Sb2Te5 in C2/m, sheet, 3 layers / optB86b-vdW / electron affinity: 4.61 eV
dimagnesium silicate (Mg2SiO4) in P-3m1, Hf_{Mg} (site 2 of 2), 1 in every 12 substituted / HLE17 / calculated widest gap near the Fermi level: 5.319 eV / calculated gap between filled and empty levels: 0.470 eV [lab value: undoped Mg2SiO4 (forsterite, Pnma): band gap 8.4 eV (single crystal)]
2H-tungsten(IV) selenide, Ir_{W}, 1 in every 8 substituted / r2SCAN-L (remark: doubtful: it includes the strain energy of another functional's geometry) / substitution energy: 2.76 eV
Ni2GaO4 in I4_1/amd, Fe_{Ga}, 1 in every 4 substituted / r2SCAN meta-GGA / substitution energy: 1.41 eV
IrCoCu2Al6 in P3m1, Pt_{Ir}, 1 in every 4 substituted / HSE06 hybrid DFT / density of states within about 0.4 eV of the Fermi level: 0.191 states/eV per atom
HfNbPtS6 in P3m1, V_{S}^{0} (site 3 of 6), 36 atoms per supercell / DFT-LDA / density of states within about 0.4 eV of the Fermi level: 0.223 states/eV per atom
(11-20) Mn2AuC surface in R-3m, 4.3 Å thick layer / WC / work function: 4.14 eV
Hf4CrN3 in P63/mmc, Ti substituting for Hf (3-fold site), 12.5% Ti / TASK (remark: doubtful) / density of states within about 0.4 eV of the Fermi level: 0.344 states/eV per atom / spin polarisation near the Fermi level: 24.22 % / net spin moment of the cell: 6.126 μB / largest spin moment on one atom: 3.553 μB
Cs2KMoBr4Cl2 in I4/mmm / HSE06 hybrid DFT / formation energy: -1.62 eV/atom
Ir2CoZn, (110) slab, thickness: approx. 8 Å / PBEsol+DMFT / largest lasting moment of a d shell in the paramagnet: 0.878 μB / largest instantaneous moment of a d shell: 1.616 μB / mass enhancement of the quasiparticles: 1.631
WMo3Se6Te2 in Pmm2, Sb_{Te}, 1 in every 4 substituted / r2SCAN+D3(BJ) (remark: doubtful: the moment doesn't fit the electron count, so bands are partly filled on this k-mesh) / net spin moment of the cell: 0.896 μB / largest spin moment on one atom: 0.151 μB
PoGa2Se4 in I4/m / HSE06 hybrid DFT / calculated band gap: 2.21 eV